First-principles data

C14 Laves phase TiCr2, Si(Cr) (6-fold site), site fraction 1/24 by r2SCAN meta-GGA → a 4.825 Å, lattice constant c 7.878 Å, average bond length at the dopant site (6 nearest neighbors) 2.457 Å, relative variation of the volume per atom -0.022 %
Sb6SSe3Te5 [Cm] by HSE06+D3 → a 20.29 Å, lattice parameter b 4.137 Å, lattice constant c 13.89 Å, ρ_calc 6.039 g/cm³, average nearest-neighbor distance 2.794 Å, β (conventional cell) 129.4 deg
Ag2SnSSe2 [Cm, No. 8] by r2SCAN meta-GGA → a 7.355 Å, lattice parameter b 12.66 Å, lattice constant c 6.855 Å
TaZn2Ga4 [I4/mmm], Sn substituting for Ga, 1 in 16 by r2SCAN meta-GGA → a 5.567 Å, lattice constant c 7.694 Å, average bond length at the dopant site (10 nearest neighbors) 2.843 Å, relative variation of the volume per atom 1.941 %
NiAs-type aluminum arsenide [P63/mmc, No. 194], Ge(Al), site fraction 1/24 by r2SCAN meta-GGA → a 3.761 Å, lattice constant c 5.933 Å, average bond length at the dopant site (6 nearest neighbors) 2.670 Å, relative variation of the volume per atom 0.544 %
Ru2FeAl [P4/mmm, No. 123] by DFT (PBEsol) → a 4.154 Å, lattice constant c 2.956 Å
LaPt4Ag [F-43m, No. 216], Cd(Ag), site fraction 1/4 by r2SCAN meta-GGA → a 7.647 Å, average bond length at the dopant site (16 nearest neighbors) 3.209 Å, relative variation of the volume per atom 0.385 %
Rb3OI [P63/mmc] by r2SCAN meta-GGA → a 7.782 Å, lattice constant c 6.990 Å